Calculations on bulk SiGe (F-43m) in which Cd substitutes for 6.25% of the Ge (N_Cd = 1.5×10²¹ cm⁻³) (neutral dopants periodically arranged in the ordered alloy, cell fixed to the undoped r2SCAN one, site point group -43m) with DFT (r2SCAN) (remark: not checked against measurements) yield a ⟨dNN⟩ around Cd of 2.504 Å, a shift of Cd away from its nominal lattice site of 0.00 Å and a mean radius R1 of the replaced atom's first coordination shell in the dopant-free host of 2.402 Å.